Q: What does HSE06-D3(BJ)//r2SCAN+rVV10 give for the etch step CHF3(g) → CF2 (near the surface, with no covalent bond to it) + F (on 1 Sn) + H (on 1 O) (CHF3 breaking its C-F bond) on bare (110) surface of rutile SnO$_2$ (1.29 nm² cell) (remark: sensitive to the slab's thickness; the product is barely a minimum)?
A: The computed gap of the thin slab with its surface states (with the products adsorbed) is 2.43 eV.

Task: estimate the HSE06-D3(BJ)//r2SCAN+rVV10 result for the reaction O-H* + SiH3(NSi2H6) → O-SiH2(NSi2H6)* + H2 (first ligand exchange) on α-cristobalite SiO$_2$(101) surface with 4.9 single silanol groups/nm² (1.63 nm² cell).
Answer: computed gap of the thin slab with its surface states (before the step) 7.75 eV, highest occupied level of the slab (before the step, relative to vacuum) -9.19 eV, lowest unoccupied level of the slab (before the step, relative to vacuum) -1.44 eV, computed gap of the thin slab with its surface states (at the transition state) 5.81 eV, computed gap of the thin slab with its surface states (after the step, with any gaseous product gone) 6.35 eV and highest occupied level of the slab (after the step, with any gaseous product gone, relative to vacuum) -7.63 eV